Simulation summary

Crystal  Case  Method  Remark  Result
Li adatom on freestanding h-BN monolayer with one B vacancy and 3 O substituents on its rim  TS for passing through the sheet  r²SCAN+rVV10  -  distance from the sheet's mid-plane 0.01 Å; Bader charge of Li 0.87 e; Hirshfeld moment of Li 0.18 μB; net spin moment 1 μB; shortest Li-O distance 1.65 Å; deformation energy of the sheet 0.49 eV
one sodium atom on an unsupported, defect-free monolayer of 1H-MoTe₂  relaxed adsorption geometry  r²SCAN+rVV10  this method missed its lab check  distance from the sheet's mid-plane 4.03 Å
one Ga atom on free-standing monolayer 1H-TaS2 with one Ta vacancy  where it lands  rev-vdW-DF2  the same calculation in r2SCAN+rVV10 missed its lab check  distance from the sheet's mid-plane 2.78 Å
one Fe atom on free-standing monolayer graphene with a V2 defect singly H-terminated at all 4 rim sites  relaxed adsorption geometry  r²SCAN+rVV10  this method missed its lab check  distance from the sheet's mid-plane 0.19 Å
single-atom Pt on a suspended graphene monolayer with a 21.8° misorientation tilt grain boundary built from pentagons and heptagons  relaxed adsorption geometry  r²SCAN+rVV10  this method missed its lab check  distance from the sheet's mid-plane 2.07 Å
Mg adatom on suspended graphene containing a divacancy (DV)  at the preferred binding site  r²SCAN+rVV10  -  distance from the sheet's mid-plane 0.92 Å; Bader charge of Mg 1.65 e; Hirshfeld moment of Mg 0.00 μB; net spin moment 0 μB; shortest Mg-C distance 2.11 Å
one Zr atom on substrate-free graphene with a V6 hole (one C6 ring removed) and one F attached to each of its 6 rim atoms  TS for passing through the sheet  r²SCAN+rVV10  -  distance from the sheet's mid-plane 1.91 Å; Bader charge of Zr 1.45 e; shortest Zr-C distance 2.08 Å; shortest Zr-F distance 2.09 Å; deformation energy of the sheet 2.29 eV
Na adatom on freestanding h-BN monolayer with one B vacancy and 3 O substituents on its rim  TS for passing through the sheet  r²SCAN+rVV10  -  distance from the sheet's mid-plane 0.00 Å; Bader charge of Na 0.84 e; Hirshfeld moment of Na 0.11 μB; net spin moment 1 μB; shortest Na-O distance 1.94 Å; shortest Na-B distance 2.26 Å
one Ru atom on a free-standing octahedral (1T) PtS₂ monolayer missing one S atom from the upper face and a nearest S atom from the lower face  relaxed adsorption geometry  r²SCAN+rVV10  this method missed its lab check  distance from the sheet's mid-plane 1.49 Å
single In atom on freestanding pristine monolayer HfSe₂ in the 1T phase  TS for passing through the sheet  r²SCAN+rVV10  -  distance from the sheet's mid-plane 0.78 Å; Bader charge of In 0.61 e; Hirshfeld moment of In 0.02 μB; net spin moment 1 μB; shortest In-Se distance 2.48 Å; shortest In-Hf distance 2.70 Å
single Cs adatom on a free-standing h-BN monolayer containing a single B vacancy  relaxed adsorption geometry  r²SCAN+rVV10  this method missed its lab check  distance from the sheet's mid-plane 2.67 Å
Li adatom on a free-standing 1H-MoS₂ monolayer with two neighbouring V_S2 column vacancies, top and bottom S missing in each  relaxed adsorption geometry  r²SCAN+rVV10  this method missed its lab check  distance from the sheet's mid-plane 2.60 Å
one Ni atom on substrate-free graphene with a V6 hole (one C6 ring removed) and one F attached to each of its 6 rim atoms  TS for passing through the sheet  r²SCAN+rVV10  -  distance from the sheet's mid-plane 0.92 Å; Bader charge of Ni 0.81 e; Hirshfeld moment of Ni 0.28 μB; net spin moment 0 μB; shortest Ni-C distance 1.84 Å; shortest Ni-F distance 1.87 Å
one yttrium atom on free-standing monolayer 1H-MoS₂ with one molybdenum vacancy  relaxed adsorption geometry  r²SCAN+rVV10  this method missed its lab check  distance from the sheet's mid-plane 2.80 Å
one Li atom on a defect-free, freestanding hexagonal SiO₂ bilayer  TS for passing through the sheet  r²SCAN+rVV10  -  distance from the sheet's mid-plane 0.78 Å; Bader charge of Li 0.47 e; Hirshfeld moment of Li 0.29 μB; net spin moment 1 μB; shortest Li-O distance 2.24 Å; shortest Li-Si distance 2.68 Å
one antimony atom on an unsupported, defect-free monolayer of 1H-MoS₂  relaxed adsorption geometry  r²SCAN+rVV10  this method missed its lab check  distance from the sheet's mid-plane 3.94 Å